ZnGeO3 in Pmma by DFT-LDA → calculated smallest direct gap 0.989 eV
Si7C in I-42m by DFT (PBEsol) (remark: without LO-TO splitting) → highest zone-center phonon 696 cm⁻¹
Rb4ZnP2 in R-3m by HISS → electron effective mass 0.29 electron masses
RbNaZn2As2 in P4mm by HSE06 hybrid DFT → calculated band gap 0.77 eV